DFT results

Task: estimate the DFT (PBEsol) result for a neutral vacancy on the K sublattice (10-fold site) in ZnK4P2 (space group R-3m) (under +1% of biaxial strain in the (0001) plane, 28-atom cell).
Answer: mean outward shift of the defect site's first shell of neighbours -0.123 Å and largest shift of a host atom 0.410 Å

Task: estimate the DFT (PBEsol) result for a Ga-for-Si substitution in FeSi-type ruthenium monosilicide (space group P213) (1 in 16).
Answer: substitution energy 0.9 eV

Task: estimate the DFT (PBEsol) result for a rock salt barium monotelluride(110) slab (space group Fm-3m) (7.4 Å film).
Answer: mean distance to the nearest neighbour 3.423 Å, distance between the film's outermost nuclei 4.887 Å and shortest distance between two atoms 3.381 Å

Task: estimate the DFT-LDA result for a Pb5S2Se2Te(100) slab (space group I4mm) (8.6 Å film) (remark: doubtful: it includes the strain energy of another functional's geometry).
Answer: surface energy 0.4 J/m2